Calculated properties

HSE06 predicts that a Si vacancy near the interface of SiO2 on 4H-SiC(1-100) (2.8 Å into the 4H-SiC from interface 1, at a site bonded to 4 C) (remark: one site in one model; this method missed its lab check) has a thermodynamic transition level ε(-2/-3) relative to the valence band maximum of amorphous SiO₂ of 5.05 eV and an energy from the -2/-3 transition level up to the amorphous SiO₂ CBM of 2.43 eV. HSE06 predicts that a V_Si defect near SiO₂-covered Si(001) (model 3) (2.1 Å into the Si from interface 1, at a site bonded to 4 Si) (remark: one site in one model; the defect moves or rebonds away from this site; includes a wider rearrangement of the stack; its rebonding leaves an atom further out short of a bond; this method missed its lab check) has a thermodynamic transition level ε(0/-1) relative to the valence band maximum of amorphous SiO₂ of 4.16 eV and an energy from the 0/-1 transition level up to the amorphous SiO₂ CBM of 3.32 eV.